Simulation summary

N8 Si3 Ti3 (P-6, #174)
functional: PET-OMAD-S+D3(BJ) (machine-learned potential)
ΔHf: -1.3 eV atom⁻¹

Cu2 Ga1 In1 O4 (P-3m1, #164)
functional: r2SCAN+rVV10
remark: doubtful: it includes the strain energy of another functional's geometry
ΔHf: -1.4 eV atom⁻¹

Hf5InN6 (C2/m)
functional: LAK
remark: doubtful: it includes the strain energy of another functional's geometry
ΔHf: -1.4 eV atom⁻¹

Al3 Cd1 Ga1 O8 Zn1 (R3m, #160)
functional: r2SCAN+D3(BJ)
ΔHf: -2.6 eV atom⁻¹